Task: estimate the GW (G₀W₀@r2SCAN) result for Ir_P (site 1 of 5) in beryllium phosphide BeP2 [C2/c] (1 of 16 replaced).
Answer: calculated largest E_g near the Fermi energy 1.300 eV and calculated occupied-unoccupied gap 1.300 eV